First-principles data

[r²SCAN] hexagonal Sc8Se (P-62m, hexagonal): mean interband ε″ (800–2500 nm) = 20